{"compound": "Y4ZnN3", "space_group": "#194", "method": "r2SCAN", "volume dependence of the magnetic moment, ∂ln m/∂ln V": -1.22, "bulk modulus [GPa]": 110}
{"compound": "YZrFe4Si4", "space_group": "#123", "method": "r2SCAN", "volume dependence of the magnetic moment, ∂ln m/∂ln V": 0.69, "bulk modulus [GPa]": 142}
{"compound": "La4Co2Sn5", "space_group": "#12", "method": "r2SCAN", "volume dependence of the magnetic moment, ∂ln m/∂ln V": 0.82, "bulk modulus [GPa]": 59.8}
{"compound": "Y4MgPd", "space_group": "F-43m", "method": "r2SCAN", "volume dependence of the magnetic moment, ∂ln m/∂ln V": 12.0, "bulk modulus [GPa]": 50.8}
{"compound": "CrIr3", "space_group": "#59", "method": "r2SCAN", "volume dependence of the magnetic moment, ∂ln m/∂ln V": 3.37, "bulk modulus [GPa]": 296}
{"compound": "V7Ga3", "space_group": "#12", "method": "r2SCAN", "volume dependence of the magnetic moment, ∂ln m/∂ln V": 2.16, "bulk modulus [GPa]": 140}
{"compound": "TiVPt2", "space_group": "#123", "method": "r2SCAN", "volume dependence of the magnetic moment, ∂ln m/∂ln V": 3.38, "bulk modulus [GPa]": 205}
{"compound": "La2Mg3Ag2", "space_group": "C2/m", "method": "r2SCAN", "volume dependence of the magnetic moment, ∂ln m/∂ln V": 1.98, "bulk modulus [GPa]": 47.8}
{"compound": "Fe2RhPd", "space_group": "#123", "method": "r2SCAN", "volume dependence of the magnetic moment, ∂ln m/∂ln V": 0.33, "bulk modulus [GPa]": 190}
{"compound": "VFe6Ge", "space_group": "#123", "method": "r2SCAN", "volume dependence of the magnetic moment, ∂ln m/∂ln V": 1.23, "bulk modulus [GPa]": 134}
{"compound": "EuGa2Te4", "space_group": "#66", "method": "r2SCAN+rVV10", "volume dependence of the magnetic moment, ∂ln m/∂ln V": 0.03, "bulk modulus [GPa]": 29.6}
{"compound": "Bi2CuMnSe5", "space_group": "#36", "method": "r2SCAN+rVV10", "volume dependence of the magnetic moment, ∂ln m/∂ln V": 0.09, "bulk modulus [GPa]": 25.8}
{"compound": "Cr6GaAl", "space_group": "#200", "method": "r2SCAN", "volume dependence of the magnetic moment, ∂ln m/∂ln V": 0.99, "bulk modulus [GPa]": 90.2}
{"compound": "CrNi5Pt6", "space_group": "#71", "method": "r2SCAN", "volume dependence of the magnetic moment, ∂ln m/∂ln V": 1.24, "bulk modulus [GPa]": 222}
{"compound": "Zr2Co3Ge", "space_group": "#194", "method": "r2SCAN", "volume dependence of the magnetic moment, ∂ln m/∂ln V": 18.0, "bulk modulus [GPa]": 143}
{"compound": "Co2Pt3Zn", "space_group": "#123", "method": "r2SCAN", "volume dependence of the magnetic moment, ∂ln m/∂ln V": 0.28, "bulk modulus [GPa]": 215}